Simulation summary

With PBEsol, we obtain for Mn5B6 (Cmmm) (no spin) an electronic density of states near the Fermi level (within about 0.4 eV) of 1.068 states/eV per atom and a ΔE vs. FM start of 114.4 meV per Mn atom. With r²SCAN, we obtain for MgCu5S5Se (P3m1) (-1.5% biaxial strain in the (0001) plane) an electronic density of states near the Fermi level (within about 0.4 eV) of 0.658 states/eV per atom, a strain energy of 3.124 meV/atom and an average in-plane stress (σ_xx + σ_yy)/2 (tensile > 0) of -1.748 GPa. With LDA, we obtain for Ba2Cu2BiAs (P-6m2) (P-6m2 order with 0% unlike pairs) an electronic density of states near the Fermi level (within about 0.4 eV) of 0.249 states/eV per atom. With r²SCAN, we obtain for rock-salt ScBi an electronic density of states near the Fermi level (within about 0.4 eV) of 0.177 states/eV per atom. Calculations on MoWSi4 (P4/nmm) (+2% (001) biaxial strain, out-of-plane dimension fixed) with TM yield an electronic density of states near the Fermi level (within about 0.4 eV) of 0.113 states/eV per atom, a strain energy of 17.80 meV/atom and an average in-plane stress (σ_xx + σ_yy)/2 (tensile > 0) of 10.41 GPa. Calculations on Au6InSn (Pmmm) with PBEsol yield an electronic density of states near the Fermi level (within about 0.4 eV) of 0.336 states/eV per atom and a relative energy vs. I4/mmm ordering of 2.215 meV/atom. With r²SCAN, we obtain for Sn9Si7 (P3m1) an electronic density of states near the Fermi level (within about 0.4 eV) of 0.143 states/eV per atom. With r²SCAN, we obtain for BaIn (Pm-3m) an electronic density of states near the Fermi level (within about 0.4 eV) of 0.722 states/eV per atom and an energy relative to the P-1 phase of 57.04 meV/atom.